Computed values

crystal & space group & system & functional & remark & V/N [Å^3/atom] \\
\hline
NbTi5 & Pmmm & -2.4% biaxial strain parallel to (010) & PET-MAD-S 1.6 (machine-learned potential) & doubtful: it relaxed to a cell whose proportions differ from the given one's by over 8% & 17.6 \\